Computed values

With PBEsol, at 300 K with vibrations, we obtain for BaSrF4 in P4/mmm a volume at 300 K with vibrations by PBEsol of 17.94 Å³ per atom.